Computed values

trigonal Zn₄Mg₄S₅Te₃ (P3m1), Br-for-Te substitution (site 3 of 3), 1 in every 9 substituted by HSE06 hybrid DFT → calculated largest Eg near the Fermi energy 0.770 eV, calculated HOMO-LUMO energy gap ΔEHL 0.000 eV